| formula | symmetry | functional | states at the Fermi level [per eV per atom] |
|---|---|---|---|
| Pd3Ga | P4/mbm, No. 127 | r²SCAN | 0.45 |